Computed values

## Sn3Ni12As in P4/mmm, #123
DFT-r2SCAN results
unscreened plasma energy of free electrons: 2.12 eV
least unscreened plasma energy over polarisations: 1.70 eV
lowest plasmon: 16.98 eV
plasmonic quality −ε1/ε2 at 633 nm: 0.68
sunlight absorbed by an opaque piece: 35 %
daylight through a 10 nm film: 26 %

## AlMnY2C in P4/mmm, #123
DFT-r2SCAN results
resistivity times mean free path along worst axis: 28.7 ×10⁻¹⁶ Ω m²